We ran r2SCAN+rVV10 on HfTa2Bi in P4/nmm and found that its magnetization M is 0.00 Bohr magnetons per atom.